Within r²SCAN, Ca2PtN2 (I4/mmm) is found to have a formation energy of -0.86 eV per atom.
triclinic AsS₆Sb₃ (P1̄, No. 2) was studied in r2SCAN+rVV10, where its formation energy equals -0.26 eV per atom.
tetragonal Ge₂Ru₂Y (I4/mmm, No. 139) was studied in r²SCAN, where its formation energy equals -0.70 eV per atom.
Within r²SCAN, trigonal As₃Li₇Ni₂ (P3m1, No. 156) is found to have a formation energy of -0.59 eV per atom.
Sr2NiIrO6 (P21/c) was studied in r²SCAN, where its formation energy equals -1.93 eV per atom.
orthorhombic La₄O₄Sb₃ (Amm2, No. 38) was studied in r2SCAN+rVV10, where its formation energy equals -2.72 eV per atom.
orthorhombic CuI₂K₄O₂ (Ibam, No. 72) was studied in r²SCAN, where its formation energy equals -1.37 eV per atom.
MoTe4Br (P-1) was studied in rev-vdW-DF2, where its formation energy equals -0.23 eV per atom.
rhombohedral BBe₂C (R3̄m, No. 166) was studied in r2SCAN+rVV10, where its formation energy equals -0.03 eV per atom.
Within r²SCAN, orthorhombic B₄Ir₄LaPb (F222, No. 22) is found to have a formation energy of -0.52 eV per atom.
Within r²SCAN, ThTi2N4 (Pna21) is found to have a formation energy of -1.72 eV per atom.
SrNdNiO4 (I4mm) was studied in PBE, where its formation energy equals -2.30 eV per atom.
When Hg2Cl2 (I4/mmm) is measured, the formation enthalpy is -63.3 kcal/mol (298 K). triclinic mercury(I) chloride (HgCl) (P1̄, No. 2) was studied in r2SCAN+rVV10, where its formation energy equals -0.72 eV per atom.
PdF4 (I4/mmm) was studied in r²SCAN, where its formation energy equals -1.21 eV per atom.
Within HSEsol, orthorhombic Al₂CaSe₄ (Cccm, No. 66) is found to have a formation energy of -1.38 eV per atom.
D019 InTi₃ (P6₃/mmc, No. 194) was studied in PBE, where its formation energy equals -0.14 eV per atom.